Computed values

Compound  Space group  Theory  Modulus of rigidity [GPa]  Young modulus [GPa]  Poisson's ratio  ρ [g/cm³]  B [GPa]  Universal anisotropy factor A_U
Tb5O4(SeO3)2Cl3  C2/m  r2SCAN  29.9  77.8  0.30  6.21  54.9  2.9
LaMnTeO6  C2/c  r2SCAN+U  53.7  142  0.33  5.66  133  0.97
Sr3ZnSn3  C2/m  r2SCAN  26.9  65.5  0.22  5.20  38.8  0.11
YTi2Rh4Al  R-3m  r2SCAN  25.9  72.9  0.41  8.07  121  6.7